DFT results

According to ωB97M-V//ωB97X-D3(BJ), the gas-phase abstraction MoO2(acac)2 + H → MoO2(CH3C(O)CHC(CH2)O)(acac) + H2 (acac: acetylacetonate) (remark: this method missed its lab check on transition metals' reaction enthalpies) has a reaction enthalpy at 298 K of -42.6 kJ/mol, a Gibbs energy of reaction at 100 °C and 1 bar of -50.8 kJ/mol, a Gibbs energy of reaction at 200 °C and 1 bar of -53.3 kJ/mol, a Gibbs energy of reaction at 300 °C and 1 bar of -55.8 kJ/mol and a Gibbs energy of reaction at 400 °C and 1 bar of -58.4 kJ/mol.
According to ωB97M-V//PBE0-D3(BJ), the gas-phase reaction Al(CH2CHCH2)(N(CH3)2)2 → Al(CH2CHCH2)(N(CH3)2) + N(CH3)2 (remark: not checked against measurements) has a reaction enthalpy at 298 K of 390.3 kJ/mol.